Computed values

| crystal | case | theory | remark | Cl 2p3/2 core-level binding energy (CLBE, Fermi-level reference, aligned to one measured peak) [eV] |
|---|---|---|---|---|
| pristine aluminum (111) substrate | Cl atom (in Cl2HSi; bonded to Si) of reacted SiHCl3 (split into Cl2HSi (on Al) and Cl (on Al)), coverage 0.91 per nm² | PBEsol ΔSCF on r2SCAN+rVV10 geometries | its lab check passed, but had no case like this; other products may be lower | 199.31 |